Calculated properties

Calculations on a V_{S} (q = 0) center (5-fold site) in Sc6ZrS8 [Fm-3m] (30-atom simulation cell) with MVS yield a near-Fermi-level density of states (DOS, window half-width ≈ 0.4 eV) of 0.466 states/eV per atom.
Calculations on a Zr_{Hf} center in Hf2CoAl8 [P4/mmm] (1 out of 8) with GGA-PBEsol yield a near-Fermi-level density of states (DOS, window half-width ≈ 0.4 eV) of 0.383 states/eV per atom.
With OFR2, we obtain for Mg substituting for Ti in L12 TiPt3 [Pm-3m] (1 in 8) (remark: doubtful) a near-Fermi-level density of states (DOS, window half-width ≈ 0.4 eV) of 0.426 states/eV per atom.
With HSE, we obtain for Sr4InAu3N4 [I4mm] a near-Fermi-level density of states (DOS, window half-width ≈ 0.4 eV) of 0.369 states/eV per atom.
Calculations on a Ge_{In} center (site 2 of 3) in CoIn6 [P4/mmm] (1 out of 24) with LDA yield a near-Fermi-level density of states (DOS, window half-width ≈ 0.4 eV) of 0.628 states/eV per atom.
Calculations on a V_{Ti} (q = 0) center in Sc4TiN5 [I4/mmm] (50-atom simulation cell) with SCAN+rVV10 yield a near-Fermi-level density of states (DOS, window half-width ≈ 0.4 eV) of 0.083 states/eV per atom.
Calculations on an Al_{Sr} (q = 0) center in Sr2Pt4AlSi3 [P-4m2] (30-atom simulation cell) with rev-vdW-DF2 yield a near-Fermi-level density of states (DOS, window half-width ≈ 0.4 eV) of 0.469 states/eV per atom.
Calculations on Ba6ScPbO2 [Fm-3m] with LAK (remark: doubtful: the average over energy may be far from the value at the Fermi level itself, and can even change the other way) yield a near-Fermi-level density of states (DOS, window half-width ≈ 0.4 eV) of 1.124 states/eV per atom.
With HSE, we obtain for La2Pd3AuAs4 [P-4m2] a near-Fermi-level density of states (DOS, window half-width ≈ 0.4 eV) of 0.286 states/eV per atom.
Calculations on NbCrCo [Amm2] with SCAN+rVV10 yield a near-Fermi-level density of states (DOS, window half-width ≈ 0.4 eV) of 1.132 states/eV per atom.
With GGA-PBEsol, we obtain for an As_{Al} center (next to 9 Al and 3 Mn) in Mn5Al8 [R3m] (1 out of 16) a near-Fermi-level density of states (DOS, window half-width ≈ 0.4 eV) of 0.665 states/eV per atom, a near-EF spin polarization of -12.09 %, a total magnetic moment per cell of 1.956 Bohr magnetons and a largest atomic spin magnetic moment of 0.984 Bohr magnetons.
Calculations on Pd2Al [Pnma] with SCAN yield a near-Fermi-level density of states (DOS, window half-width ≈ 0.4 eV) of 0.347 states/eV per atom.
Calculations on a Zn_{Pt} center in Hf2V3Pt [R-3m] (1 out of 4) with HSEsol yield a near-Fermi-level density of states (DOS, window half-width ≈ 0.4 eV) of 0.600 states/eV per atom.
Calculations on a Cu_{Ni} center in Heusler LiNi2Ge (1 out of 16) with GGA-PBEsol yield a near-Fermi-level density of states (DOS, window half-width ≈ 0.4 eV) of 0.564 states/eV per atom.
Calculations on Co4Si5 [P21/m] with r2SCAN+rVV10 yield a near-Fermi-level density of states (DOS, window half-width ≈ 0.4 eV) of 0.317 states/eV per atom.
Calculations on Rh substituting for Y in AlB2-type YB2 [P6/mmm] (1 in 8) with r²SCAN yield a near-Fermi-level density of states (DOS, window half-width ≈ 0.4 eV) of 0.248 states/eV per atom.
With HSE, we obtain for Br substituting for Se (next to 1 Mo and 2 W) in W2TiMoSe8 [Pmm2] (1 in 16) a near-Fermi-level density of states (DOS, window half-width ≈ 0.4 eV) of 0.213 states/eV per atom.
Calculations on a Rh_{Al} (q = 0) center (site 1 of 2) in RhNiAl2 [P4/mmm] (24-atom simulation cell) with vdW-DF3-opt1 (remark: doubtful: the average over energy may be far from the value at the Fermi level itself, and can even change the other way) yield a near-Fermi-level density of states (DOS, window half-width ≈ 0.4 eV) of 0.508 states/eV per atom.
Calculations on an In_{Au} center (site 2 of 3) in Ca2Au4AgAl3 [C222] (1 out of 12) with HISS yield a near-Fermi-level density of states (DOS, window half-width ≈ 0.4 eV) of 0.334 states/eV per atom.
Calculations on a Pd_{Si} center in Hf2Si [I4/mcm] (Pd doping level: 12.5%) with LAK yield a near-Fermi-level density of states (DOS, window half-width ≈ 0.4 eV) of 0.544 states/eV per atom.
With r²SCAN, we obtain for TiVMo2N4 [P3m1] a near-Fermi-level density of states (DOS, window half-width ≈ 0.4 eV) of 0.506 states/eV per atom.
With HSE12s, we obtain for a V_{Fe} (q = 0) center (site 4 of 4) in Fe5Ni3B4 [Amm2] (36-atom simulation cell) a near-Fermi-level density of states (DOS, window half-width ≈ 0.4 eV) of 0.241 states/eV per atom, a near-EF spin polarization of -13.20 %, a total magnetic moment per cell of 46.77 Bohr magnetons and a largest atomic spin magnetic moment of 3.420 Bohr magnetons.
Calculations on ZrPd6Sb [P4/mmm] with r²SCAN yield a near-Fermi-level density of states (DOS, window half-width ≈ 0.4 eV) of 0.416 states/eV per atom.
Calculations on a Pt_{Cu} center in Ca3Cu4Ga4 [I-43m] (1 out of 16) with r²SCAN yield a near-Fermi-level density of states (DOS, window half-width ≈ 0.4 eV) of 0.427 states/eV per atom.
Calculations on TiZn6 [R-3m] with HSEsol yield a near-Fermi-level density of states (DOS, window half-width ≈ 0.4 eV) of 0.355 states/eV per atom.
Calculations on Sn4S4Se3Te [Pm] with HSEsol yield a near-Fermi-level density of states (DOS, window half-width ≈ 0.4 eV) of 0.048 states/eV per atom.
Calculations on PtRh2S4 [I41/amd] with GGA-PBEsol yield a near-Fermi-level density of states (DOS, window half-width ≈ 0.4 eV) of 0.513 states/eV per atom.
With r²SCAN, we obtain for Cs2ZnF5 [P4/mmm] (remark: doubtful: the average over energy may be far from the value at the Fermi level itself, and can even change the other way) a near-Fermi-level density of states (DOS, window half-width ≈ 0.4 eV) of 0.530 states/eV per atom.
With r²SCAN, we obtain for ZrWN2 [P-6m2] (remark: doubtful) a near-Fermi-level density of states (DOS, window half-width ≈ 0.4 eV) of 0.364 states/eV per atom.
With GGA-PBEsol, we obtain for Zr7C3N4 [Cm] a near-Fermi-level density of states (DOS, window half-width ≈ 0.4 eV) of 0.238 states/eV per atom.
Calculations on Hf6TiMoC6N2 [Imm2] with MS-PBEl yield a near-Fermi-level density of states (DOS, window half-width ≈ 0.4 eV) of 0.289 states/eV per atom and an enthalpy of mixing ΔH_mix from the Amm2 end members Hf3MoC3N and Hf3TiC3N of 1.466 meV atom⁻¹.
Calculations on a P_{Se} center (4-fold site) in Chevrel-phase Mo6BiSe8 (1 out of 16) with HSE (remark: doubtful: the cells may differ in a second way, such as a distortion that only some of them made, so their differences needn't come from the stated change) yield a near-Fermi-level density of states (DOS, window half-width ≈ 0.4 eV) of 0.329 states/eV per atom.